DFT results

Within ωB97M-V//ωB97X-D3(BJ), the ionizing electron–B(OH) collision yielding OH⁺ + B + 2e in the gas phase (remark: not checked against measurements) is found to have a reaction threshold energy from thermochemistry at 0 K of 19.82 eV. the gas-phase dissociative electron attachment e⁻ + AsPhCl2 → AsPhCl + Cl⁻ was studied in r2SCAN-D4//ωB97X-D3(BJ) (remark: not checked against measurements), where its reaction threshold energy from thermochemistry at 0 K equals -0.42 eV. the gas-phase dissociative electron attachment e⁻ + B(NMe2) → B + NMe2⁻ was studied in B2GP-PLYP-D3(BJ)//ωB97X-D3(BJ) (remark: not checked against measurements), where its reaction threshold energy from thermochemistry at 0 K equals 4.68 eV. the gas-phase dissociative electron attachment e⁻ + FeCpH → FeCp⁻ + H was studied in PBE0-D3(BJ)//ωB97X-D3(BJ) (remark: not checked against measurements), where its reaction threshold energy from thermochemistry at 0 K equals 2.37 eV.